Simulation summary

crystal; system; theory; remark; electronic free energy relative to AbA BaB stacking with 3×10¹³ electrons per cm² [meV per unit cell]
antiparallel bilayer of MoSe2 on WSe2 midway between AbA BaB and AbA CbC stacking; sites lettered from the bottom, anions in capitals, strained to a common lattice, doped by two symmetric gates, carriers at 300 K, atoms held fixed; rev-vdW-DF2 with spin-orbit coupling; not checked against measurements; 26.68